Computed values

At the PBEsol on HSE06 geometries level, a N–F defect pair (N(O)–F(i)) in baddeleyite (ZrO2) (charge -1, spin 1/2, on the O site with 3 Zr at a mean 2.09 Å, about C1 symmetry, nucleus: Zr with 6 O at 2.07 to 2.35 Å, 1 N at 2.13 Å and 1 F at 2.54 Å, 2.13 Å from the atom with the most spin) (remark: this charge is never the stable one; the isotropic part is numerically unsure by about 3 MHz; the isotropic part lacks core polarization) shows a ⁹¹Zr isotropic hyperfine coupling constant of -3.99 MHz.